DFT results

- Ag₂Mg₄Sr (P4₂/mnm, no. 136), (001) face, 6.8 Å film: SCAN+rVV10 work function 3.4 eV
- Zn₂Mg₇Ca₃ (C2/m, no. 12), neutral Hᵢ, 36-atom cell: PBEsol (remark: doubtful: the cell, or its vacuum, may be too small for this result) density of states within about 0.4 eV of the Fermi level 0.573 states/eV per atom